{"compound": "Cs₂Pa(O₂)F₅", "space_group": "C2/c, #15", "method": "r²SCAN+rVV10", "E_form [eV per atom]": -3.3}
{"compound": "SrHg₂F₆", "space_group": "Immm, #71", "method": "r²SCAN+rVV10", "volume per atom [Å³/atom]": 15}